DFT results

Task: estimate the PET-OMat-S (machine-learned potential) result for BrN2ScV2 (space group P-6m2, No. 187) (remark: without LO-TO splitting).
Answer: highest zone-center phonon frequency 500 cm⁻¹

Task: estimate the r2SCAN result for ordered Ta0.5Nb0.5P (space group P-6m2, No. 187) (under 8 GPa) (remark: without LO-TO splitting).
Answer: highest zone-center phonon frequency 421 cm⁻¹

Q: What does PBEsol give for ordered Ba0.5Ca0.5Mg2As2 (space group P2/m, No. 10) (biaxially strained by -2.4% in the (001) plane, cell otherwise fixed) (remark: without LO-TO splitting)?
A: The highest zone-center phonon frequency is 320 cm⁻¹.

Task: estimate the EAM (force field) result for MoTa (space group Pm-3m, No. 221) (+1.5% (111) biaxial strain) (remark: without LO-TO splitting).
Answer: highest zone-center phonon frequency 183 cm⁻¹

Task: estimate the PBEsol result for ordered Cd0.2Hg0.4Zn0.4Te (space group Imm2, No. 44) (remark: without LO-TO splitting).
Answer: highest zone-center phonon frequency 178 cm⁻¹

Task: estimate the optB88-vdW result for ordered Sc0.5In0.5N (space group P4/mmm, No. 123) (remark: without LO-TO splitting).
Answer: highest zone-center phonon frequency 496 cm⁻¹

Task: estimate the PET-OMat-S (machine-learned potential) result for Cr2HfTiN4 (space group P2/m) (remark: without LO-TO splitting).
Answer: highest zone-center phonon frequency 610 cm⁻¹

Task: estimate the PBEsol result for HfGeO4 (space group Cmmm) (remark: without LO-TO splitting).
Answer: highest zone-center phonon frequency 800 cm⁻¹

Q: What does PBE give for MgZn3O4 (space group Amm2) (-2% uniaxial strain along [010]) (remark: without LO-TO splitting)?
A: The highest zone-center phonon frequency is 561 cm⁻¹.

Task: estimate the MACE-MPA-0+D3(BJ) (machine-learned potential) result for α-beryllium chloride (space group Ibam, No. 72) (-2% (100) biaxial strain) (remark: without LO-TO splitting).
Answer: highest zone-center phonon frequency 670 cm⁻¹

Q: What does PBE give for CdMg3Te6Zn2 (space group P3m1, No. 156) (remark: without LO-TO splitting)?
A: The highest zone-center phonon frequency is 274 cm⁻¹.

Task: estimate the vdW-DF2 result for fluorite-type cobalt disilicide (space group Fm-3m, No. 225) (remark: without LO-TO splitting).
Answer: highest zone-center phonon frequency 308 cm⁻¹